* B5 Ga1 N5 P1 (P3m1, trigonal), +2.4% biaxial strain parallel to (0001), zero out-of-plane strain: PET-OMat-S (machine-learned potential) total energy per atom referenced to zero strain 15.27 meV atom⁻¹, half-trace of the in-plane stress tensor (compression negative) 12.46 GPa
* ordered Sn0.5Si0.5C (R3m, rhombohedral): SevenNet-l3i5 (machine-learned potential) average volume per atom 13.2 Å^3/atom